At the r2SCAN+rVV10 level, GeH₄ on an otherwise clean Mo(110) surface (coverage 0.89 per nm², reacted: split into GeH (on Mo) and 3 × H (on Mo), 3 Ge-H bonds opened) shows a shortest bond from adsorbate Ge to surface Mo of 2.50 Å and a shortest bond from adsorbate H to surface Mo of 1.94 Å.